Compound, Case, Theory, Remark, C_Q(⁷¹Ga) [MHz]
amorphous Ga2O3, "Ga atom (bonded to 4 O; 3.38 Å from the defect) at an O vacancy holding one H (charge +1; as H on metal; the missing O was bonded to 3 Ga; nearest metals Ga at 1.7 Å, Ga at 2.1 Å, Ga at 2.3 Å, Ga at 3.3 Å and Ga at 3.3 Å)", HSE06 on r²SCAN geometries, such values missed their lab check; a learned potential made the glass, -12.4